* the aqueous cleavage of the Si-Si bond of SiF3-SiF3 (a cluster model of silicon) by HF, 3 further explicit waters, etchant at 1 mol/L, associative path: ωB97M-V/SMD//B3LYP-D4 (remark: this method missed its lab check; no saddle was found, so a constrained structure stands in for it) electronic energy of the second transition state relative to the separated reactants (Si-Si breaks) -30.5 kJ/mol
* reaction in which HCl cleaves the Ti–N bond of Ti(OH)3-NHTi(OH)3, a model fragment of an oxidised titanium nitride surface, in an aqueous medium, 3 more waters included explicitly, 1 mol dm⁻³ etchant with its components already associated, metal first takes up the new ligand: ωB97M-V/SMD//B3LYP-D4 (remark: this method missed its lab check; no saddle was found, so a constrained structure stands in for it; includes the metal's uptake of water; the metal may hold too few waters; forms with a further bridge, which can be much lower, were left out) electronic energy of the second transition state relative to the separated reactants (Ti-N breaks) -106.2 kJ/mol